DFT results

Pt(111)/PtSe2 monolayer junction | r²SCAN+rVV10 with HSE06 band edges (remark: this method failed a lab check: a barrier's change between two contacts, against spectra) | n-type Schottky barrier height: 1.18 eV | p-type Schottky barrier height: 0.563 eV